Simulation summary

With ωB97M-V//PBE0-D3(BJ), we obtain for the gas-phase reaction [AlH2(OH)]2 → 2 AlH2(OH) (remark: not checked against measurements) a heat of dissociation at 298 K of 229.7 kJ/mol, a ΔG (298 K, 1 bar) of 175 kJ/mol, a ΔG (500 K, 1 bar) of 138 kJ/mol and a ΔG (700 K, 1 bar) of 102 kJ/mol.
Calculations on bismuth on the molybdenum site (BiMo) in 2H-molybdenum disulphide in P6$_{3}$/mmc (under the most favourable growth conditions for the dopant, Δμ_Bi = -1.13 eV and Δμ_Mo = -2.97 eV relative to the elemental phases) with r2SCAN+rVV10 with HSE06 band edges (remark: not checked against measurements) yield an energy of formation for net charge 0 with the electron chemical potential at the VBM of 4.95 eV, an energy of formation for net charge -1 with the electron chemical potential at the VBM of 5.50 eV, an energy of formation for net charge -2 with the electron chemical potential at the VBM of 6.68 eV, an energy of formation for net charge -3 with the electron chemical potential at the VBM of 8.13 eV and a formation energy (E$_{F}$ = E$_{g}$/2) of 4.76 eV.
Calculations on gaseous TiMeF2⁺ (singlet, cation of: difluoro(methyl)titanium) with ωB97X-D3(BJ) yield a distance between Ti and C of 1.969 angstrom, a center-to-ligand Ti-F separation of 1.706 angstrom, a carbon–titanium–fluorine angle of 106 degrees and a F–Ti–F valence angle of 116 degrees.
With r²SCAN, we obtain for F trapped at a vacancy of Mo in Mo3Si in Pm-3n (F next to 3 Mo and 3 Si) (remark: rough, from a coarse k-mesh) a defect relaxation volume of -1.3 Å3.
With HISS, we obtain for the vacancy–hydrogen complex (v$_\text{Ga}$–H$_\text{i}$) in IGZO (InGaZnO$_{4}$) in P2/m (ordered cations, spin moment of 0 μB in the 0 charge state and 1 μB in the -1 charge state, with the 0 state in a metastable geometry) (remark: one charge is never the lowest (negative U); a lower electronic state was found; one charge would lose its carrier to a band; the carrier changes its orbital on the way; such barriers missed their lab check, and real ones can be far lower) a classical hole-capture energy barrier from the crossing of the configuration-coordinate curves, initial charge -1 of 0.55 eV and a nonradiative hole capture barrier in the Marcus approximation, charge state -1 before capture of 0.51 eV.
With r2SCAN+rVV10//rev-vdW-DF2, we obtain for the reaction RhCp(CO)2* + H* → Rh(CO)2* + CpH* on Si-terminated MnP-type RhSi(011) (axes b < a < c) (remark: the same calculation in rev-vdW-DF2 missed its lab check; the path may rise further; a lower path, on which other bonds change too, may exist; only an estimate, as no saddle converged) an activation energy E$_{a}$ (reference: reactants adsorbed separately) of 1.06 eV.
With r2SCAN+rVV10 on rescaled rev-vdW-DF2 geometries, we obtain for TiSi$_{2}$(111) (Strukturbericht C54, Si termination) with Sb on one top-plane Si site (shortest axis a, longest axis c) (remark: the same calculation in rev-vdW-DF2 missed its lab check on pure metals; the clean surface is partly reconstructed) a substitutional incorporation energy (Sb source: gaseous SbH$_{3}$ minus 3/2 H$_{2}$, Si sink: crystalline Si) of -1.94 eV and a seg. energy (ref. like site at depth 4.4 Å, negative favors this site) of -1.78 eV.
With r2SCAN+rVV10, we obtain for β-Si3N4(0001) with 6.0 OH and 6.0 NH per nm², after replacing 4.0 OH per nm² by F (1.50 nm² cell) (remark: the starting surface has a lower form) a vacuum potential energy step change from the unmodified surface, relative to the deep-slab potential of -0.26 eV.
Calculations on the second transition state in the aqueous cleavage of the Si-O bond of Si(OH)2F-OSiH3 (a cluster model of SiO2) by acid hydrolysis with H3O⁺ (6 further explicit waters, etchant at 1 mol/L, associative path; at this point: H transfer) with ωB97M-V/SMD//B3LYP-D4 yield a Si(central)–O(leaving) Wiberg index of 0.54, a partial charge on the central Si from IAO population analysis of 1.92 e and an IAO charge on the leaving O of -1.02 e.
Calculations on F-adsorbed Ir(111) (θ = 15.7 F/nm², initially adsorbate-free surface) (A = 0.76 nm² per surface cell) with r2SCAN+rVV10 yield a mean Bader charge of added F bonded to 1 Ir of -0.45 e and an average F–Ir bond length of added F bonded to 1 Ir of 1.872 angstrom.
Calculations on the gas-phase protolysis TiI4 + HN(CH3)2 → Ti(N(CH3)2)I3 + HI with ωB97M-V//ωB97X-D3(BJ) yield a κ$_{Eck}$ at 100 °C for the highest-lying TS of 1.6, a κ$_{Eck}$ at 200 °C for the highest-lying TS of 1.3, a κ$_{Eck}$ at 300 °C for the highest-lying TS of 1.2 and a κ$_{Eck}$ at 400 °C for the highest-lying TS of 1.2.
Calculations on the step with initial state cyclo[C(CH(CH$_{3}$)$_{2}$)CH$_{2}$CH$_{2}$C(CH$_{3}$)CHCH]* and final state cyclo[C(CH(CH$_{3}$)$_{2}$)CHCH$_{2}$C(CH$_{3}$)CHCH]* + H* on Ru (10$\bar{1}$5) with rev-vdW-DF2 (remark: not checked against measurements) yield a reaction energy relative to isolated adsorbed species, without coadsorbate interactions of -0.47 eV.
Calculations on the reaction AlH3* → AlH2* + H* on Rh(111) with harmonic transition-state theory on RPBE//rev-vdW-DF2 (remark: a bond is so stretched that an adsorbate may be little more than its pieces) yield a log10 of the backward rate constant in site⁻¹ s⁻¹ at 300 °C and unit coverages of 12.7.
With HISS, we obtain for interstitial O in amorphous Ga2O3 (at a site where it rests at charge 0 as a peroxide ion, with O bonded to Ga at 1.93 Å, Ga at 1.95 Å, and O bonded to Ga at 1.93 Å, Fermi level at the conduction band minimum, against ½O2) (remark: a learned potential made the glass; not checked against measurements, and a related check on crystals missed; a single hole may be bound too weakly; one site in one model) a formation energy of the defect in the -1 charge state of -0.44 eV.
With r2SCAN+rVV10, we obtain for the reaction Si-C + CH3OH → Si-OCH3 + H-C of one molecule with one Si-C bond in amorphous SiCN:H dielectric whose H atomic fraction is 39% (represented by Si$_{36}$N$_{22}$C$_{28}$H$_{54}$) (final state, single site selected for low E$_{TS}$, initially d(Si–C) = 1.96 Å, attacked Si bonded to 1 N + 3 C, leaving C to 1 H + 3 Si at θ = 102°, 111°, 121° from this bond) (remark: the glass is a bond-switching model) an attacked-Si Bader charge of 2.99 e, a Bader effective charge of the departing C atom of -1.45 e, an atoms-in-molecules (AIM) net charge of the molecule's oxygen of -1.42 e and a Bader charge q(H) of the transferred atom of 0.11 e.
With DD-PBE0, we obtain for interstitial F in amorphous In-Zn oxide (In:Zn = 1:2) (at a site where it rests at charge -1 as a fluoride ion, with F bonded to Zn at 2.13 Å, Zn at 2.14 Å, In at 2.49 Å, Fermi level at the conduction band minimum, against ½F2) (remark: a learned potential made the glass; not checked against measurements; one site in one model) a formation energy of the defect in the -1 charge state of -3.58 eV.
With ωB97M-V//ωB97X-D3(BJ), we obtain for the gas-phase dissociative ionization e⁻ + Mg(OH)(OtBu) → Mg(OH)⁺ + OtBu + 2 e⁻ (remark: not checked against measurements) a minimum energy thermochemically required for the reaction at 0 K of 11.49 eV.
With r²SCAN, we obtain for a near-interface H_i at the Al$_{0.25}$Ga$_{0.75}$N(0001)/Al$_{2}$O$_{3}$ interface (1.4 Å into the amorphous Al2O3 from interface 1, the Ga face, (0001), of Al0.25Ga0.75N against Al2O3, bonded to 1 H at charge +1, bonded to 1 Al + 1 Ga at charge -1, Fermi level at the VBM of Al0.25Ga0.75N, against H2 molecules) (remark: one site in one model; the defect moves or rebonds away from this site; not checked against measurements) a formation energy, charge state +1 of -1.14 eV and a formation energy, charge state 0 of 1.40 eV.
Calculations on gaseous TeF6 (name: tellurium hexafluoride) with PBE0-D3(BJ)//ωB97X-D3(BJ) (remark: this method's mean absolute error is over its lab check's limit) yield an adiabatic electron affinity (AEA) of 3.28 eV.
With RPBE//rev-vdW-DF2, we obtain for the decomposition of adsorbed SiBr$_{4}$ to adsorbed SiBr$_{3}$ and adsorbed Br on silicon-terminated TiSi(210) (indexed with b < c < a) (remark: the saddle is mainly another motion than the bond's breaking) an apparent activation energy relative to the gas-phase reactant of 0.47 eV.
Calculations on Si–Si bond cleavage in the SiGe cluster model SiH(GeH$_{3}$)(SiH$_{3}$)-SiH$_{3}$ by F⁻ in aqueous solution (1 M etchant, 3 more waters treated explicitly, associative channel) with ωB97M-V/C-PCM//B3LYP-D4 (remark: this method missed its lab check) yield a Gibbs energy of activation at 25 °C taken as the largest increase from the reactants or any preceding minimum of 105.3 kJ/mol and a per-bond log10 TST rate (rate in s⁻¹) for 1 M etchant at T = 25 °C of -5.7.
With ωB97M-V without VV10//ωB97X-D3(BJ), we obtain for gaseous SiF2(OH)2 (name: difluorodihydroxysilane) an electric dipole moment of 2.36 D.
Calculations on Si(100)-(2×1) passivated with one H per dimer atom (two per dimer) (A = 1.18 nm² per surface cell) with r2SCAN+rVV10 yield a valence band maximum of the slab relative to vacuum of -5.22 eV and an E$_{CBM}$ − E$_{vac}$ of the slab of -3.77 eV.
Calculations on H2S adsorbed on fluorinated bixbyite Y2O3(111), with 3.1 bridging F per nm² (coverage 0.52 per nm², intact) with r2SCAN+rVV10 (remark: not checked against measurements; at best metastable, as a reacted form is lower in r2SCAN+rVV10) yield an E$_{slab}$+ads − E$_{slab}$ − E$_{ads}$,free of -0.69 eV.
Calculations on cobalt on the carbon site (CoC) in 4H-silicon carbide (polytype 4H, site C(k), defect charge -1, Co relaxed off-site (akin to interstitial + adjacent vacancy), scattering by free carriers excluded, direction-averaged) with PBEsol (partly with r2SCAN force constants) + T-matrix and Boltzmann transport (remark: the same calculation in r2SCAN missed its lab check on dopants that give free carriers; the defect's scattering is probably a little low; from a small supercell, whose images affect the defect strongly) yield a κ$_{lat}$(300 K) at a defect concentration of 1×10¹⁷ cm⁻³ of 421 W/(m K), a lattice thermal conductivity at 300 K for a defect concentration of 1 × 10¹⁸ cm⁻³ of 393 W/(m K), a lattice thermal conductivity (LTC) with 1 × 10^19 defects/cm^3 at T = 300 K of 281 W/(m K) and a lattice thermal conductivity κ$_{L}$ (300 K, 1e20 defects/cm³) of 131 W/(m K).
Calculations on the reaction AlBr$_{3}$(CO)(g) + e⁻ → AlBr$_{2}$(CO)⁺(g) + Br⁻(g) + e⁻ with r2SCAN-D4//ωB97X-D3(BJ) (remark: not checked against measurements) yield a minimum energy thermochemically required for the reaction at 0 K of 7.93 eV.
With PBE0-D3(BJ)//ωB97X-D3(BJ), we obtain for gaseous NbMe4⁻ (triplet, anion of: tetramethylniobium) (remark: the singlet is spin-contaminated, so the true gap is probably about twice this) a ΔE(triplet → singlet) excluding zero-point energy of 0.36 eV.
With harmonic transition-state theory on r2SCAN+rVV10//rev-vdW-DF2, we obtain for the reaction SiH(CH3)2* → SiHCH3* + CH3* on W(110) (remark: the same calculation in rev-vdW-DF2 missed its lab check on barriers) a log10 of the forward rate coefficient in s⁻¹ at 200 °C of 10.0, a log10 of the forward rate coefficient in s⁻¹ at 300 °C of 10.5, a log10 of the forward rate coefficient in s⁻¹ at 400 °C of 10.9 and a log10 of the backward rate constant in site⁻¹ s⁻¹ at 300 °C and unit coverages of 1.4.
Calculations on the reaction [C5H7O2]* + HfCp2Cl2 → Cl* + [C5H7O2]Hf(C5H5)2Cl* (HfCp2Cl2 = dichlorobis(cyclopentadienyl)hafnium) at a full inhibitor layer of acetylacetone (enol) (bound by Hacac → C5H7O2* + ½ H2; 2.7 per nm²) on bare copper(111) (A = 1.48 nm², P = 10 Pa) with transition-state theory on optB88-vdW//r2SCAN+rVV10 (remark: not checked against measurements; a higher saddle may lie on the way; an unconfirmed saddle; with estimated vibrations) yield an Arrhenius activation energy E$_{a}$ with the adsorbed state as initial state, T = 250 °C of 0.87 eV, a lg(k/s⁻¹) for the reaction starting from the adsorbed state, 250 °C of 4.2 and a lg(r$_{f}$ / s⁻¹) per site, reverse reaction excluded, T = 250 °C of -0.5.
With PBE0-D3(BJ)/SMD//B3LYP-D4 with 12 explicit outer waters, we obtain for the deprotonation of [TiF(OH)$_{3}$(H$_{2}$O)$_{2}$] to [TiF(OH)$_{4}$(H$_{2}$O)]⁻ and H⁺ in aqueous solution (remark: the same calculation in ωB97M-V/SMD missed its lab check; the method's mean absolute error on like measurements is 2.2 log units) an acid dissociation constant (pKa) at 25 °C of 5.1.
Calculations on the reaction SiHFCl$_{2}$(g) + e⁻ → SiHFCl⁺(g) + Cl⁻(g) + e⁻ with PBE0-D3(BJ)//ωB97X-D3(BJ) (remark: not checked against measurements) yield a minimum energy thermochemically required for the reaction at 0 K of 9.38 eV.
With HSE, we obtain for ScPtSi in Pnma (r2SCAN structure, axes b < a < c) a ρλ along the a axis at constant λ of 27.1 ×10⁻¹⁶ Ω m², a b-axis ρ₀λ figure of merit in the constant-mean-free-path approximation of 10.2 ×10⁻¹⁶ Ω m², a (ρ₀λ)_c, constant mean free path of 36.0 ×10⁻¹⁶ Ω m² and a constant-mean-free-path ρλ (harmonic mean over the three principal axes) of 18.4 ×10⁻¹⁶ Ω m².